Compound; Symmetry; Case; Theory; net magnetization [μ_B/atom]; measured
CoGa; Pm-3m; on the lattice of RuGa; DFT (r2SCAN); 0.37; -
KRbMn2O3; R-3m; at 3 GPa; hybrid DFT (HSE06); 1.42; -
Mn2RuO4; Cmce; -; DFT (r2SCAN); 0.00; -
VNbO4; I-4m2; spins ferromagnetic; DFT (PBE); 0.31; -
NiAs-type MnSb; -; -; DFT (PBEsol); 1.44; saturation moment per atom 1.75 μB (0 K)
CoF2; P42/mnm; -1.6% biaxial strain in the (001) plane; DFT (LDA); 1.00; -
CdNiO2; Pmmm; -; LAK; 0.00; -
Rb2MnTe2; Ibam; -2.25% biaxial strain in the (001) plane; DFT (PBEsol); 1.00; -
Cd2MnSeTe2; Imm2; -3% biaxial strain in the (001) plane; DFT (LDA); 0.83; -
TiMo2VS8; P-6m2; -; DFT (LDA); 0.02; -
K2Na2V2O5; P21/c; -; DFT (r2SCAN); 0.00; -
Co4Al3Fe; P4/mmm; -; rev-vdW-DF2; 0.66; -